Computed values

r2SCAN+rVV10 with HSE06 band edges run on Pd₅B₂(100)/t-HfO₂(100) interface (remark: this method failed a lab check: a barrier's change between two metals on one substrate) finished: n-type Schottky barrier = 2.90 eV, p-type Schottky barrier = 3.41 eV
r2SCAN+rVV10 with HSE06 band edges run on CuS₂(100)/CaB₂O₄(001) interface (remark: this method failed a lab check: a barrier's change between two metals on one substrate) finished: n-type Schottky barrier = 4.77 eV, p-type Schottky barrier = 2.45 eV
r2SCAN+rVV10 with HSE06 band edges run on ScPd₃(100)/MgSe(100) interface (remark: this method failed a lab check: a barrier's change between two metals on one substrate) finished: n-type Schottky barrier = 1.00 eV, p-type Schottky barrier = 1.54 eV
r2SCAN+rVV10 with HSE06 band edges run on TaGe₂(101̄0)/CuAlTe₂(110) interface (remark: this method failed a lab check: a barrier's change between two metals on one substrate) finished: n-type Schottky barrier = 1.38 eV, p-type Schottky barrier = 0.73 eV